{"formula": "CaVSb3", "sg": "Pbcm", "xc": "r2SCAN+rVV10", "product of resistivity and electron mean free path along the least favourable axis [×10⁻¹⁶ Ω m²]": 509}
{"formula": "Ta5NbC6", "sg": "C2/m", "xc": "r2SCAN", "product of resistivity and electron mean free path along the least favourable axis [×10⁻¹⁶ Ω m²]": 8.95}
{"formula": "MoFe14Al", "sg": "Cmmm", "xc": "r2SCAN", "product of resistivity and electron mean free path along the least favourable axis [×10⁻¹⁶ Ω m²]": 26.1, "spin polarization P of the electric current [%]": 34}
{"formula": "CoAu2Zn5", "sg": "I4/mmm", "xc": "r2SCAN", "product of resistivity and electron mean free path along the least favourable axis [×10⁻¹⁶ Ω m²]": 22.1}
{"formula": "LaRh2Zn4", "sg": "P42/mnm", "xc": "r2SCAN", "product of resistivity and electron mean free path along the least favourable axis [×10⁻¹⁶ Ω m²]": 18.4}
{"formula": "LaNiRu2Ga4", "sg": "R-3m", "xc": "r2SCAN", "product of resistivity and electron mean free path along the least favourable axis [×10⁻¹⁶ Ω m²]": 31.7}
{"formula": "Y2MgGa9", "sg": "P4/mmm", "xc": "r2SCAN", "product of resistivity and electron mean free path along the least favourable axis [×10⁻¹⁶ Ω m²]": 12.3}
{"formula": "Mg6AgIn2", "sg": "P-62m", "xc": "r2SCAN", "product of resistivity and electron mean free path along the least favourable axis [×10⁻¹⁶ Ω m²]": 17.7}
{"formula": "BaCa2Mg", "sg": "P4/mmm", "xc": "r2SCAN", "product of resistivity and electron mean free path along the least favourable axis [×10⁻¹⁶ Ω m²]": 83.1}
{"formula": "Ta6CoRu5", "sg": "C2/m", "xc": "r2SCAN", "product of resistivity and electron mean free path along the least favourable axis [×10⁻¹⁶ Ω m²]": 30.8}
{"formula": "AuSc3N2", "sg": "P63/mmc", "xc": "r2SCAN", "product of resistivity and electron mean free path along the least favourable axis [×10⁻¹⁶ Ω m²]": 28.4, "spin polarization P of the electric current [%]": -8}
{"formula": "Sr2Pd5Zn4", "sg": "Fmmm", "xc": "r2SCAN", "product of resistivity and electron mean free path along the least favourable axis [×10⁻¹⁶ Ω m²]": 27.9}